{"compound": "rhombohedral Hf₅Tl₂N₃", "space_group": "R-3m", "method": "DFT (PBEsol)", "electronic density of states near the Fermi level (within about 0.2 eV) [states/eV per atom]": 0.386}
{"compound": "TaMo6", "space_group": "Fmmm", "method": "mBEEF", "electronic density of states near the Fermi level (within about 0.2 eV) [states/eV per atom]": 0.496}
{"compound": "monoclinic HfZrVTe₆", "space_group": "Cm", "method": "hybrid DFT (HSE06)", "electronic density of states near the Fermi level (within about 0.2 eV) [states/eV per atom]": 0.193, "spin polarization P close to the Fermi level [%]": 9.07, "largest local spin magnetic moment μ_spin [μB]": 2.006}
{"compound": "orthorhombic TaRh₅", "space_group": "Cmmm", "system": "+1% (010) biaxial strain", "method": "hybrid DFT (HSE06)", "electronic density of states near the Fermi level (within about 0.2 eV) [states/eV per atom]": 0.494, "energy relative to the unstrained structure [meV per atom]": 3.926, "mean biaxial stress (tension positive) [GPa]": 4.381}
{"compound": "tetragonal Ti₂Co", "space_group": "I4/mmm", "system": "+2.4% [110] uniaxial strain", "method": "DFT-LDA", "electronic density of states near the Fermi level (within about 0.2 eV) [states/eV per atom]": 0.983, "average electron speed at the Fermi level [10⁵ m/s]": 2.572, "largest local spin magnetic moment μ_spin [μB]": 0.000}
{"compound": "Ca5Ga4Ge", "space_group": "P4/mmm", "method": "DFT (PBEsol)", "electronic density of states near the Fermi level (within about 0.2 eV) [states/eV per atom]": 0.455}
{"compound": "tetragonal RbKSc₂Sb₂O", "space_group": "I4mm", "method": "vdW-DF-C09", "electronic density of states near the Fermi level (within about 0.2 eV) [states/eV per atom]": 0.058}
{"compound": "tetragonal Ba₂TcSe₄", "space_group": "I4/mmm", "system": "(100) in-plane biaxial strain of +2.4%, no out-of-plane cell relaxation", "method": "DFT (r2SCAN)", "electronic density of states near the Fermi level (within about 0.2 eV) [states/eV per atom]": 0.613, "energy relative to the unstrained structure [meV per atom]": 11.06, "mean biaxial stress (tension positive) [GPa]": 2.550}
{"compound": "α-Sr₂VO₄", "space_group": "I4/mmm", "system": "(001) in-plane biaxial strain of +1.5%, no out-of-plane cell relaxation", "method": "mBEEF", "electronic density of states near the Fermi level (within about 0.2 eV) [states/eV per atom]": 0.360, "spin polarization P close to the Fermi level [%]": 99.97, "largest local spin magnetic moment μ_spin [μB]": 1.061}
{"compound": "rhombohedral GeSiC₂", "space_group": "R3m", "system": "under an applied pressure of 1.5 GPa", "method": "GFN1-xTB (tight binding)", "electronic density of states near the Fermi level (within about 0.2 eV) [states/eV per atom]": 0.200}
{"compound": "NiNb2S4Se2", "space_group": "C2/m", "system": "+3.6% shear strain between [001] and [010]", "method": "DFT-LDA", "electronic density of states near the Fermi level (within about 0.2 eV) [states/eV per atom]": 0.195}
{"compound": "InTe", "space_group": "Pm-3m", "method": "DFT (r2SCAN)", "electronic density of states near the Fermi level (within about 0.2 eV) [states/eV per atom]": 0.600, "average electron speed at the Fermi level [10⁵ m/s]": 7.318}